Computed values

cubic Ti3Sb by PBE => E_form -0.4 eV atom⁻¹
ZrVN2 (space group P4/mmm) by PBE (remark: doubtful: it includes the strain energy of another functional's geometry) => E_form -1.2 eV atom⁻¹